Crystal	Symmetry	Theory	Energy relative to the composition-weighted average of Ge3Si2C3 and Ge3Sn2C3 in their Fmm2 forms [meV per atom]
Ge3SnSiC3	Cm, monoclinic	DFT (r2SCAN)	-7.729